Simulation summary

IrNiBaGe$_{2}$ (space group I$\bar{4}$m2), 193Ir Mössbauer effect by r2SCAN → QS(Ir) 0.56 mm/s, V$_{zz}$(Ir) 3.66 ×10²¹ V/m², iridium electric field gradient (EFG) asymmetry parameter 0.00
IrCrTe$_{4}$ (space group C2/m), 193Ir Mössbauer effect by r2SCAN+rVV10 → QS(Ir) -0.75 mm/s, V$_{zz}$(Ir) -4.82 ×10²¹ V/m², iridium electric field gradient (EFG) asymmetry parameter 0.15
BaIrO3 (space group Cmcm), 193Ir Mössbauer spectrum by r2SCAN → QS(Ir) 0.84 mm/s, V$_{zz}$(Ir) 5.21 ×10²¹ V/m², iridium electric field gradient (EFG) asymmetry parameter 0.52
Cr$_{2}$AuAgSe$_{4}$ (space group P$\bar{6}$m2), 197Au Mössbauer effect by r2SCAN → QS(Au) -4.41 mm/s, V$_{zz}$(Au) -41.6 ×10²¹ V/m², gold electric field gradient (EFG) asymmetry parameter 0.00